formula	space group	case	theory	remark	result
rhombohedral titanium silver sulfide (Ti3AgS6)	R-3	(11-20) slab, 11.7 Å film	r2SCAN meta-GGA	-	average nearest-neighbour interatomic distance 2.383 Å; slab thickness between the outermost nuclei 11.22 Å; shortest nearest-neighbor distance 2.280 Å
monoclinic AlAs2Ga3P2	Pm	Al_Ga^{0} defect (site 2 of 3), 32-atom cell, from the pure elements	DFT-LDA	doubtful: it includes the strain energy of another functional's geometry	ΔE_f -0.34 eV
D022 Al3Ti	-	-	vdW-DF3-opt2	-	electronic density of states near the Fermi level (within about 0.4 eV) 0.460 states/eV per atom
monoclinic silver tin arsenide (AgSn2As3)	Cc	In_Sn defect (site 2 of 2), 1 in 12	r²SCAN+rVV10	-	calculated HOMO-LUMO gap 0.000 eV
Ta4Ga2C	Pbam	(100) surface, 10.8 Å film	r²SCAN+SOC	-	surface energy 2.69 J/m2
tetragonal beryllium silver tin telluride (BeAg2SnTe4)	I-42m	(100) slab, 12.1 Å film	HSE06 hybrid DFT	-	calculated minimum direct band gap 1.196 eV
monoclinic HfSeTe	C2/m	As_Se defect, 1 in 12	TM	-	electronic density of states near the Fermi level (within about 0.4 eV) 0.180 states/eV per atom
rhombohedral strontium vanadium oxide (Sr3V2O8)	R-3m	P_O defect (5-fold site), 1 in 32	r²SCAN+D3(BJ)-ATM	-	energy of substitution 6.58 eV